First-principles data

compound & symmetry & functional & result \\
\hline
AuRhMg$_2$ & Fm-3m, cubic & r²SCAN & 450 nm reflectance 53 %; 550 nm reflectance 47 %; 633 nm reflectance 62 %; 650 nm reflectance 64 % \\
ScKHBP$_2$O$_9$ & P-1, triclinic & r²SCAN & average Bader charge of K 0.89 e; average Bader charge of Sc 2.22 e; average Bader charge of H 0.62 e; average Bader charge of B 2.46 e; average Bader charge of P 3.90 e; average Bader charge of O -1.55 e \\